Calculated properties

* C12H4I4O2S4 (P-1, #2), at 4 gigapascals: r2SCAN+rVV10 maximum first-shell H–neighbour separation r_max 1.078 Å, ΔV/V -14.44 %